{"compound": "spinel ZnCr₂O₄", "method": "r2SCAN+U", "ρ_calc [g/cm3]": 5.36, "E_hull (compound itself excluded from the hull) [meV per atom]": -66, "experimental value": "density 5.3 g/cm³ (cubic spinel, specific gravity)"}